Calculated properties

* hydroxylated m-HfO2(-111) slab with 2.3 singly coordinated and 2.3 bridge-bonded OH groups per nm² of surface, O atom (in C5CrO5; bonded to C; O-C 1.14 Å; one of 2 alike) of the adsorbed product of the step Cr(CO)6 → Cr(CO)5* + CO, coverage 0.76 per nm²: HSE06 ΔSCF on r2SCAN+rVV10 geometries (remark: its lab check passed, but had no case like this; the product may have lower forms; less sure, as electrons probably drifted into a level that the hole pulls down) O 1s binding energy (referenced to the vacuum level of the adsorbate-free surface, calibrated to one measured line) 538.95 eV, O 1s relative binding energy (substrate line set to zero) 3.75 eV